Calculated properties

DFT-r2SCAN run on AlZn3Mg2 in R-3m, Li atom occupying a Zn lattice site (LiZn), site fraction 1/12 finished: average DOS within approximately ±0.4 eV of the Fermi level = 0.295 states/eV per atom
PET-OMat-S (machine-learned potential) run on CuNiSr2P2 in P-6m2, (11-20)-oriented surface, film 5.9 angstroms in thickness finished: surface energy = 0.92 J/m2
DFT-PBEsol run on Y3NiCu2Al3 in P31m, neutral Cu-on-Y antisite, 27-atom cell, from the pure elements finished: energy of formation = 2.20 eV
r²SCAN-L run on TaNbW2 in F-43m finished: E_form = -0.06 eV atom⁻¹
DFT-HSE06 run on ThNa2As2 in P-3m1, (10-11)-oriented surface, film 10.3 angstroms in thickness finished: surface energy = 1.37 J/m2
DFT-r2SCAN run on Mn2La2O3Se2 in I4/mmm, (100)-oriented surface, film 4.0 angstroms in thickness (remark: not the ground state) finished: surface energy = 0.76 J/m2
SOGGA run on Al5Rh6Hf in Cmmm finished: average DOS within approximately ±0.4 eV of the Fermi level = 0.412 states/eV per atom
DFT-HSE06 run on GeS2 in Fdd2, B atom occupying a Ge lattice site (BGe) (site 1 of 2), site fraction 1/12 finished: a = 10.75 Å, unit-cell edge length b = 22.39 Å, c = 8.512 Å, ⟨d⟩ from the doped site to its 4 NNs = 1.919 Å, relative change in volume per atom = -1.373 %
DFT-HSE06 run on Sc5Y3N8 in C2/m, neutral Cu interstitial (Cu_i), 32-atom simulation cell, with respect to the elemental phases (remark: doubtful: it includes the strain energy of another functional's geometry) finished: energy of formation = 4.81 eV
DFT-HSE06 run on TlAsF6 in R-3, (11-20)-oriented surface, film 7.6 angstroms in thickness finished: surface energy = 0.06 J/m2
GAM run on Sn2Ni3Pd3 in Pmmm finished: average DOS within approximately ±0.4 eV of the Fermi level = 0.797 states/eV per atom
DFT-PBEsol run on PtVS4 in C2/m, free-standing 2D crystal, 1-layer finished: WF = 5.93 eV
DFT-r2SCAN run on Ir2Mg4GeSi in P-6m2, (11-20)-oriented surface, film 8.4 angstroms in thickness finished: WF = 4.19 eV
DFT-HSE06 run on W3Nb13 in Amm2 finished: average DOS within approximately ±0.4 eV of the Fermi level = 0.997 states/eV per atom
DFT-HSE06 run on Ga7P4As3 in Cm, S atom occupying an As lattice site (SAs) (site 2 of 3), site fraction 1/9 (remark: doubtful: it includes the strain energy of another functional's geometry) finished: substitutional energy = 0.87 eV
DFT-r2SCAN run on Sn3P4 in R-3m, (11-20)-oriented surface, film 4.1 angstroms in thickness (remark: doubtful) finished: average DOS within approximately ±0.2 eV of the Fermi level = 0.364 states/eV per atom
mBEEF run on Ti3Se2 in I4/mmm, free-standing 2D crystal, thickness of 2 layers finished: WF = 4.44 eV
DFT-HSE06 run on antiperovskite SnSr3O in Pm-3m, Ca atom occupying a Sr lattice site (CaSr), site fraction 1/24 finished: calculated energy of the lowest unoccupied state relative to the highest occupied state = 0.163 eV
DFT (LDA) run on Au6Rb4Cs2Sb3As in Pm (remark: doubtful: it includes the strain energy of another functional's geometry) finished: energy relative to the composition-weighted average of CsRb2Au3Sb2 and CsRb2Au3As2 in their R-3m forms = 3.925 meV/atom
DFT-HSE06 run on YBiO3 in R-3, (0001) surface, 14.8 Å film finished: electron affinity = 3.07 eV
DFT-r2SCAN run on PtTe in P6_3/mmc finished: average DOS within approximately ±0.4 eV of the Fermi level = 0.527 states/eV per atom
DFT-r2SCAN run on MnCrY2O6 in P2_1/c, (010)-oriented surface, film 11.3 angstroms in thickness (remark: not the ground state) finished: magnetization M = 0.70 Bohr magnetons per atom
PBEsol+DMFT run on NiZr2Si2 in C2/m, (010)-oriented surface, film 3.9 angstroms in thickness finished: largest local d moment surviving at long times in the paramagnet = 0.045 μ_B, largest instantaneous d-shell magnetic moment = 1.010 μ_B, quasiparticle mass enhancement 1/Z = 1.063
CAM-B3LYP run on ZnCd3S2Se2 in Cmm2, neutral Cd-on-Zn antisite defect (CdZn), supercell size: 32 atoms finished: calculated largest Eg near the Fermi energy = 4.375 eV, calculated energy of the lowest unoccupied state relative to the highest occupied state = 4.375 eV